Computed values

CoO$_6$P$_2$ (space group C2/c, monoclinic) was studied in r2SCAN+U+rVV10, where its magnetic moment per atom equals 0.00 μB/atom. Within r2SCAN+rVV10, BaS2 (space group I4/mcm) is found to have a bulk modulus B of 49 GPa. BiInTe (space group P21/m) was studied in r2SCAN+rVV10, where its cell volume per atom equals 33.9 Å^3/atom. Within r2SCAN+D4, BiI$_2$Sc$_2$ (space group R$\bar{3}$m, rhombohedral) is found to have a mass density of 5.82 g/cm^3, an energy relative to competing phases of -9 meV/atom and a Fermi-level density of states of 0.43 per eV per atom. Within HSE06, Ag$_2$In$_2$STe$_3$ (space group C2, monoclinic) is found to have a valence band complexity factor N$_v$*K* from HSE06 of 1.0, a smallest eigenvalue of the HSE06 hole effective mass tensor of 0.25 m0, a HSE06-calculated hole mass m$_h$ along the highest-mass direction of 0.97 m0, a min[E$_{VB1}$(k) − E$_{VB2}$(k)] for the top two valence bands near the VBM (HSE06) of 0.04 eV, an assured hole complexity factor calculated with the HSE06 hybrid functional of 1.0 and an assured HSE06 hole DOS effective mass of 0.45 m0. The (01-15) surface of Ba3Sb2O8 (space group R-3m) was studied in r²SCAN, where its surface energy equals 0.61 J/m^2. the (001) NiO$_3$Te surface (space group Pnma, orthorhombic) was studied in r²SCAN, where its surface energy equals 0.44 J/m^2. Within r²SCAN, AuCu$_4$Zn (space group C2/m, monoclinic) is found to have a formation energy of -0.07 eV/atom.